Computed values

With r2SCAN meta-GGA, we obtain for trigonal HfCs2F6 (space group P-3m1, trigonal) an E_form of -3.72 eV/atom.
With GGA-PBEsol, we obtain for orthorhombic ZnNiLi (space group Imm2, orthorhombic) an E_form of -0.14 eV/atom.
With r2SCAN meta-GGA, we obtain for AlB2C (space group R-3m) an E_form of 0.35 eV/atom.
Calculations on orthorhombic TiAlCsO4 (space group Imm2, orthorhombic) with r2SCAN meta-GGA yield an E_form of -3.06 eV/atom.
Calculations on tetragonal Al2Gd2CaO7 (space group I4/mmm, tetragonal) with r2SCAN meta-GGA yield an E_form of -3.50 eV/atom.
With r2SCAN meta-GGA, we obtain for cubic Ni2Pa (space group Fd-3m, cubic) an E_form of -0.32 eV/atom.
Calculations on tetragonal AlZn2CuS4 (space group I-4, tetragonal) with r2SCAN meta-GGA yield an E_form of -0.97 eV/atom.
Calculations on trigonal Pb2SBr2 (space group P-3m1, trigonal) with r²SCAN+rVV10 yield an E_form of -0.87 eV/atom.
Calculations on trigonal Cu2SrKP2 (space group P-3m1, trigonal) with r2SCAN meta-GGA yield an E_form of -0.68 eV/atom.
With r2SCAN meta-GGA, we obtain for tetragonal HfSrN2 (space group P4/nmm, tetragonal) an E_form of -1.62 eV/atom.
With r2SCAN meta-GGA, we obtain for orthorhombic ordered Mg0.8Zn0.2PtGe (space group Pnma, orthorhombic) an E_form of -0.55 eV/atom.
With HSE06 hybrid DFT, we obtain for tetragonal BeIrRhB2 (space group P4/nmm, tetragonal) an E_form of -0.54 eV/atom.
With rev-vdW-DF2, we obtain for trigonal Sc3C2Cl (space group P-3m1, trigonal) an E_form of -1.14 eV/atom.
Calculations on cubic ZrMg3N3F (space group Pm-3m, cubic) with r2SCAN meta-GGA yield an E_form of -1.80 eV/atom.
Calculations on CuHS (space group Pca21) with r²SCAN+D4 yield an E_form of -0.13 eV/atom.
With r²SCAN+rVV10, we obtain for NiBi6Br (space group C2/m) (no spin) an E_form of -0.09 eV/atom.